Calculated properties

WC run on Zr2CoSi2 (C2/m), (010) surface, 7.7 Å film finished: calculated E_gap = 0.0 eV
HSE06 run on lanthanum disilicate (La₂Si₂O₇) (C2/m, No. 12), (110) surface, 5.7 Å thick finished: ionization energy = 6.3 eV
HSE06 run on L10 TaIr(110) slab, 4.0 Å thick (remark: doubtful: it includes the strain energy of another functional's geometry) finished: surface energy σ = 3.2 J m⁻²
MS1 run on Sc5ZrIn4 (P4/mmm), (101) surface, 9.7 Å film finished: WF = 3.5 eV
HSE06 run on Co₇Ni₂ (P3̄1m, No. 162), neutral Co vacancy (next to 6 Co and 6 Ni), periodic cell with 27 atoms (remark: doubtful: the cells may be in different spin or electronic states, so their differences needn't come from the stated change) finished: density of states N(E) averaged over approximately EF ± 0.4 eV = 0.310 states/eV per atom, spin polarization near the Fermi level = -46.14 %, cell spin magnetic moment = 43.85 Bohr magnetons, maximum atom-resolved spin moment = 2.121 Bohr magnetons
r²SCAN run on LaPdAgSn₂ (P4/nmm, No. 129), neutral Sn vacancy (4-fold site), periodic cell with 30 atoms finished: density of states N(E) averaged over approximately EF ± 0.4 eV = 0.446 states/eV per atom
HSE06 run on Ba₂Ag₄Ga₃Al (C222, No. 21), substitutional Cu impurity at the Ag site (site 1 of 3), 1 in every 12 substituted (remark: doubtful: the cells may differ in a second way, such as a distortion that only some of them made, so their differences needn't come from the stated change) finished: substitution energy E_sub = 0.0 eV
r2SCAN+D3(BJ) run on AuCuSn2 (P1), neutral Sn interstitial, 24-atom cell, from the pure elements (remark: doubtful: it includes the strain energy of another functional's geometry) finished: defect formation enthalpy ΔHf = 1.2 eV